| crystal | system | method | remark | WF [eV] |
|---|---|---|---|---|
| WSnS4 | sheet | GGA-PBE | - | 5.88 |
| InNbS<sub>3</sub> | ultrathin sheet, isotropic in-plane strain of +0.75% | PBEsol+SOC | doubtful | 4.31 |
| SnSeTe | sheet, on the lattice of WSeTe | r²SCAN | - | 5.38 |
| SnSSe | sheet, on the lattice of WSSe | GGA-PBE | doubtful | 5.43 |
| GeSSe | sheet | LDA | - | 5.83 |
| ordered Hf<sub>0.5</sub>Zr<sub>0.5</sub>SeTe | ultrathin sheet | GGA-PBEsol | - | 5.05 |
| C | ultrathin sheet | PBE+D3(BJ) | doubtful | 4.25 |
| VFeCl<sub>6</sub> | ultrathin sheet, at the lattice parameters of VFeBr<sub>6</sub> | GGA-PBEsol | - | 6.22 |
| NiSe | ultrathin sheet, isotropic in-plane strain of +4% | GGA-PBEsol | - | 4.60 |
| MoVS<sub>4</sub> | ultrathin sheet, uniaxial strain ε<sub>yy</sub> = -1%, y in-plane and ⊥ shortest lattice vector | vdW-DF | - | 6.11 |
| TaTe2 | sheet | GGA-PBE | - | 4.39 |
| ordered ZrSTe<sub>0.75</sub>Se<sub>0.25</sub> | ultrathin sheet | GGA-PBEsol | - | 4.84 |